Simulation summary

Compound	Symmetry	Case	Functional	Remark	Result
Cs2NbCl4I2	I4/mmm	-	r2SCAN+SOC	doubtful: it includes the strain energy of another functional's geometry	E_form -1.72 eV atom⁻¹
Ta2W2S5Se3	P3m1	neutral Vac_{Se} center (site 3 of 3), 36-atom cell	DFT (LDA)	-	DOS near EF (about ±0.4 eV) 0.290 states/eV per atom
ZnAlSbTe	Cm	-	PET-OMat-S+D3(BJ) (machine-learned potential)	-	average volume per atom 28.7 Å3/atom
Sr3Ca2Sb3	P63/mcm	neutral Sb vacancy, 32-atom cell, from the pure elements	DFT-PBEsol	-	formation energy 3.19 eV
CuAl3	R-3m	Sn substituting for Al (site 1 of 4), 1 in 24	r2SCAN+SOC	doubtful: it includes the strain energy of another functional's geometry	substitutional energy 1.23 eV
AuGaTe3	P-1	-	DFT-PBEsol	-	unit-cell parameter a 6.623 Å; b-axis lattice constant 6.968 Å; c-axis lattice parameter 7.080 Å; ρ 7.478 g/cm^3; nearest-neighbor distance averaged over all atoms 2.641 Å; minimum distance between any two atoms 2.614 Å
YHSe2	-	neutral Vac_{Se} center (4-fold site) in a sheet, 32-atom cell	DFT (LDA)	-	electron affinity 4.42 eV
Mg2HgZnS4	P3m1	-	hybrid DFT (HSE06)	-	calculated widest band gap in the vicinity of the Fermi level 2.148 eV; calculated E_LUMO − E_HOMO 2.148 eV
(001)-oriented RhSbS surface	P213	9.0 Å film	hybrid DFT (HSE06)	-	ionization potential (IP) 5.19 eV
Ni2B	I4/mcm	Be_{Ni} center, 1 in 16	DFT (r2SCAN)	-	unit-cell parameter a 4.927 Å; c-axis lattice parameter 4.175 Å; ⟨dNN⟩ (dopant site, 15-fold coordination) 2.423 Å; ΔV_atom/V_atom -0.987 %
In5GaTeSe5	P3m1	Ge_{Ga} center, 1 in 4	rVV10	doubtful: the moment doesn't fit the electron count, so bands are partly filled on this k-mesh	calculated E_LUMO − E_HOMO 0.000 eV
ScNiSi3	Cmmm	(100) surface, 5.7 Å film	DFT (r2SCAN)	-	calculated energy band gap 0.00 eV
ScAuGa	P-6m2	Si_{Ga} center, 1 in 12	hybrid DFT (HSE06)	doubtful	DOS near EF (about ±0.4 eV) 0.359 states/eV per atom
Hf3Ti2N5	I4/mmm	-	hybrid DFT (HSE06)	-	DOS near EF (about ±0.2 eV) 0.330 states/eV per atom
RbKNaSb	F-43m	P_{Sb} center, 1 in 8	DFT-PBEsol	-	substitutional energy 0.91 eV
AlGeP	P3m1	Sn substituting for Ge (next to 1 Al and 3 Ge), 1 in 8	DD-r2SCANH	-	calculated widest band gap in the vicinity of the Fermi level 1.054 eV; calculated E_LUMO − E_HOMO 1.054 eV